rock-salt ScBi (space group Fm-3m) was studied in PBE, where its cell volume per atom equals 27 A^3/atom. Within LDA, monoclinic PtRu₃GeSi₃ (space group Pm) (lattice parameters set to PtNi₃GeSi₃ values) is found to have an average DOS within approximately ±0.2 eV of the Fermi level of 0.644 states/eV per atom. tetragonal Ba₂FeNbO₆ (barium iron niobate) (space group P4/mmm) was studied in PBE (remark: not the ground state; doubtful: it includes the strain energy of another functional's geometry), where its formation energy equals -2.6 eV/atom. In the lab, Fe (Im-3m) shows a C44 of 116.4 GPa (bcc, single crystal, 298 K), an ordered moment of 2.2 μB (for Fe, polarized neutron diffraction), a Poisson's ratio of 0.29 (Armco iron), a longitudinal speed of sound of 5950 m/s (298 K, electrolytic iron), a transverse speed of sound of 3.24 km/s (α, 298 K) and a Debye temperature of 460 K (α, calorimetric, specific heat). Within LDA, cubic Fe (iron) (space group Im-3m) is found to have a C44 of 147.2 GPa, a largest local spin magnetic moment μ_spin of 2.051 μ_B, a polycrystalline Poisson's ratio ν (Hill average) of 0.301, a longitudinal wave velocity of the polycrystalline aggregate of 6.799 km s⁻¹, a transverse acoustic velocity v_T in polycrystalline form of 3.625 km s⁻¹ and an elastic Debye temperature θ_D of 551.8 K. Within PBE, orthorhombic titanium vanadium oxide (TiVO₄) (space group Cmmm) (+1% [001] uniaxial strain, lateral dimensions fixed) is found to have a magnetic moment per atom of 0.2 Bohr magnetons per atom. monoclinic Sn₃Ge₃N₈ (space group Pm) (under biaxial strain of +1.5% in the (001) plane) was studied in PBEsol (remark: doubtful), where its hole effective mass (harmonic mean over directions) equals 3.669 m₀. Within r²SCAN+rVV10, orthorhombic BaCuO₂ (barium cuprate) (space group Pmma) is found to have a calculated E_gap of 0.0 eV. Within SevenNet-0 (machine-learned potential), hexagonal Pd₆GeSi₂ (space group P-6) is found to have a C44 of 31.53 GPa. trigonal Hg₂Mg₂S₃Se (space group P3m1) was studied in PBE, where its lowest zone-center optical phonon frequency (negative if imaginary) equals 23.82 cm⁻¹. Within AM05, MoC2 (space group P6222) is found to have a formation energy of 1.1 eV/atom. orthorhombic niobium manganese boride (NbMnB₂) (space group Amm2) (alternating spin-up and spin-down (100) planes) was studied in PBE, where its D_calc equals 7.045 g/cm³ and its ⟨d_NN⟩ equals 2.041 Å. cubic La-In compound LaIn₃ (space group Pm-3m) was studied in rSCAN (remark: doubtful), where its avg. Fermi velocity v_F equals 6.160 10⁵ m/s. cubic Sr-Co compound SrCo₂ (space group Fd-3m) (lattice parameters set to SrRh₂ values) was studied in LDA, where its average DOS within approximately ±0.2 eV of the Fermi level equals 1.668 states/eV per atom, its spin polarization near the Fermi level equals -75.06 % and its largest local spin magnetic moment μ_spin equals 1.447 μ_B. trigonal tantalum tungsten molybdenum nitride (TaWMo₂N₄) (space group P3m1) was studied in PET-OMat-S (machine-learned potential), where its G_Hill equals 207.8 GPa, its modulus of elasticity (Hill average) equals 519.8 GPa, its C11 equals 602.1 GPa, its C12 equals 244.7 GPa, its C13 equals 179.1 GPa and its C33 equals 716.7 GPa. orthorhombic Mn-Fe compound MnFe₂ (space group Cmme) (under biaxial strain of +0.8% in the (100) plane) was studied in PBEsol, where its lattice parameter along the a axis equals 2.744 Å, its unit-cell parameter b equals 3.952 Å, its cell length c equals 11.96 Å, its D_calc equals 8.531 g/cm³, its ⟨d_NN⟩ equals 2.394 Å and its shortest Fe–neighbor distance in the first coordination shell equals 2.406 Å. MnCoF4 (space group Cmmm) (+1.6% uniaxial strain along [100], other dimensions held) was studied in PBEsol, where its magnetic moment per atom equals 0.3 Bohr magnetons per atom. Experiment gives ZrO2 (cubic fluorite, Fm-3m) at ambient pressure a band gap of 5.8 eV (indirect). Within HSE06@PBE, cubic ZrO2 (space group Fm-3m) (at 3 GPa) is found to have a calculated E_gap of 5.4 eV. Within LDA, tetragonal rubidium cesium magnesium fluoride (RbCsMg₂F₆) (space group P4/mmm) (remark: doubtful) is found to have a hole effective mass (harmonic mean over directions) of 2.101 m₀. orthorhombic vanadium molybdenum phosphide (VMo₃P₄) (space group Pmm2) (+3% strain applied along the [001] axis) was studied in PET-MAD-S 1.6 (machine-learned potential), where its cell volume per atom equals 14 A^3/atom. Within PET-OMAD-S (machine-learned potential), tetragonal BaSrTi₂O₆ (BST50) (space group P4mm) is found to have a cell volume per atom of 12 A^3/atom. Within PET-OMat-S+D3(BJ) (machine-learned potential), rhombohedral Bi₂Te₂Se (space group R3m) (+1.6% [1-100] uniaxial strain, lateral dimensions fixed) is found to have an energy difference ΔE with respect to the unstrained lattice of 1.601 meV atom⁻¹ and a uniaxial stress (+ tensile, − compressive) of 0.984 GPa. tetragonal ZrTiO₄ (zirconium titanate) (space group I-4m2) (under biaxial strain of -1% in the (001) plane) was studied in PBEsol, where its cell volume per atom equals 13 A^3/atom. A two-dimensional structure of InS (indium monosulfide) (+3.2% in-plane uniaxial strain perpendicular to the shortest lattice vector) was studied in LDA, where its energy difference ΔE with respect to the unstrained lattice equals 5.775 meV atom⁻¹ and its uniaxial stress as force per unit width (positive for tension) equals 1.841 N/m. hexagonal tantalum cobalt phosphide (Ta₂Co₃P) (space group P6₃/mmc) was studied in PBE, where its cell volume per atom equals 13 A^3/atom. Within PBEsol, orthorhombic titanium tungsten oxide (TiWO₅) (space group Amm2) (under biaxial strain of -2.4% in the (001) plane) is found to have an average DOS within approximately ±0.2 eV of the Fermi level of 0.090 states/eV per atom and a mean in-plane stress σ_∥ (positive = tensile) of -12.46 GPa. rhombohedral gallium aluminum nitride (GaAlN₂) (space group R3m) (under +2.25% shear between [11-20] and [1-100]) was studied in PBEsol, where its energy difference ΔE with respect to the unstrained lattice equals 2.274 meV atom⁻¹ and its σ_shear equals 2.966 GPa. Within r²SCAN+rVV10, monoclinic cobalt tungsten molybdenum oxide (Co₂WMoO₈) (space group P2) (remark: doubtful: it includes the strain energy of another functional's geometry) is found to have a formation energy of -2.0 eV/atom. trigonal Ag-Sn compound Ag₂Sn₃ (space group P-3m1) (-3% strain applied along the [11-20] axis) was studied in PET-OMat-S (machine-learned potential) (remark: doubtful: it relaxed to a cell whose proportions differ from the given one's by over 8%), where its energy difference ΔE with respect to the unstrained lattice equals 0.016 meV atom⁻¹ and its uniaxial stress (+ tensile, − compressive) equals 0.070 GPa. Within HSE06, a two-dimensional structure of BiCl₃ (bismuth chloride) (-1.6% in-plane uniaxial strain perpendicular to the shortest lattice vector) is found to have an ionization potential of 8.5 eV. Within PW91, tetragonal BaPb₃Al₂Ta₂O₁₂ (space group I4mm) (remark: doubtful: it includes the strain energy of another functional's geometry) is found to have a formation energy of -2.5 eV/atom. Within PET-OMAD-S+D3(BJ) (machine-learned potential), GaB5N3Sb3 (space group C2) is found to have a cell volume per atom of 17 A^3/atom. Within SevenNet-0+D3(BJ) (machine-learned potential), rhombohedral indium aluminum oxide (InAl₃O₆) (space group R3) is found to have a G_Hill of 101.4 GPa, a modulus of elasticity (Hill average) of 260.4 GPa, a C11 of 373.8 GPa, a C12 of 155.7 GPa, a C13 of 111.1 GPa and a C33 of 320.8 GPa.